{"formula": "tetragonal YFe2BSi", "sg": "I4mm", "case": "(100)-oriented surface, thickness t = 5.6 Å", "xc": "DFT-PBEsol", "vacuum work function [eV]": 3.91}
{"formula": "Au5Zn2Ga2", "case": "film with its surfaces parallel to the (001) planes, thickness t ≈ 10 Å (ordered-cell indices), Cu substitution at the outermost Au sites", "xc": "DFT (LDA)", "vacuum work function [eV]": 4.48}
{"formula": "Heusler ScPd2In", "sg": "Fm-3m", "case": "(110)-oriented surface, thickness t = 4.6 Å", "xc": "WC", "vacuum work function [eV]": 3.68}
{"formula": "tetragonal BaSc2As2", "sg": "I4/mmm", "case": "(100)-oriented surface, thickness t = 4.4 Å", "xc": "vdW-DF3-opt1", "vacuum work function [eV]": 3.38}